DFT results

Calculations on the band of the O-H stretch of OH bonded to Si (one mode per cell) at the reacting site after the step O-SiMe3* + AlCl3 → O-AlCl2* + SiMe3Cl (earlier: SiMe3(NMe2) binds at O-H and loses NMe2 as HNMe2) on hydroxylated α-cristobalite SiO2(101) (single silanols, 4.9 OH/nm²) (cell covering 1.6 square nanometres) with DFT-PBEsol (remark: not checked against measurements; the product may have lower forms) yield a per-cell infrared absorption intensity for light polarized normal to the surface of 7.0 km/mol. Calculations on the band of the umbrella of CH3 bonded to three Ru (one mode per cell) at the reacting site after the step SiMe3* → SiMe2* + Me* (earlier: SiMe3(NMe2) dissociates at its bond to NMe2) on clean Ru(0001) (cell covering 1.0 square nanometres) with DFT-PBEsol (remark: not checked against measurements; the product may have lower forms) yield a per-cell infrared absorption intensity for light polarized normal to the surface of 11 km/mol. Calculations on the band of the C-C stretch of CH3 bonded to C (mixed with the N-C stretch of CH3 bonded to N; N-C stretch of CH2 bonded to C and N; the 2nd highest in wavenumber of 3 such; one mode per cell) at the reacting site after the step Si-H* + Hf(NEtMe)4 → Si-Hf(NEtMe)3* + HNEtMe on Si(100)-(2×1), with one H on each dimer atom (1.2 nm² cell) with r2SCAN+rVV10 (remark: not checked against measurements; the product may have lower forms) yield a per-cell infrared absorption intensity for light polarized normal to the surface of 0.4 km/mol. With DFT-PBEsol, we obtain for the band of the bend of NH bonded to two Si (mixed with the antisymmetric Si-N stretch of NH bonded to two Si; 2 modes per cell) at the reacting site after the step O-H* + HfCl4 → O-HfCl3* + HCl on β-Si3N4(0001) surface terminated with 6.0 OH and 6.0 NH per nm² (cell covering 1.5 square nanometres) (remark: not checked against measurements; the product may have lower forms; rough, from few k-points) an infrared intensity per cell, sum of the two in-plane polarizations of 680 km/mol. Calculations on the band of the O-H stretch of OH bonded to two Zn (one mode per cell) at the reacting site before the step O-H* + SiH3(NiPr2) → O-SiH3* + HNiPr2 on amorphous InGaZnO4 with 6.9 OH per nm² (1.2 nm² cell) with DFT-PBEsol (remark: not checked against measurements; one small patch, and a learned potential made the glass; rough, from few k-points) yield an infrared intensity per cell, sum of the two in-plane polarizations of 99 km/mol.